Simulation summary

- Al$_2$Ga$_4$P$_3$Sb$_3$ (space group P3m1), zinc replacing gallium (Zn$_{\mathrm{Ga}}$) (site 4 of 4), site fraction 1/12: r²SCAN+D3(BJ) (remark: doubtful) total magnetization of the cell 0.108 μ_B, largest local spin magnetic moment μ$_{spin}$ 0.016 μ_B
- Ca$_3$MnN$_3$ (calcium manganese nitride) (space group Cmcm), neutral missing manganese atom (V$_{\mathrm{Mn}}$), 56-atom supercell: r2SCAN (remark: doubtful: the moment doesn't fit the electron count, so bands are partly filled on this k-mesh) total magnetization of the cell 2.612 μ_B, largest local spin magnetic moment μ$_{spin}$ 1.482 μ_B